First-principles data

formula & space group & case & theory & remark & relaxed interlayer spacing (layers 1 and 2 from the top) [Å] & relaxed interlayer spacing (layers 2 and 3 from the top) [Å] \\
\hline
cubic rhodium (Rh) & Fm-3m & suspended (111)-oriented film, 0.66 nm in thickness,, 3 atomic layers, with 8 O atoms/nm² adsorbed in an ordered layer on the top face & r2SCAN & magnetic here, unlike the bulk, perhaps spuriously & 2.249 & 2.166 \\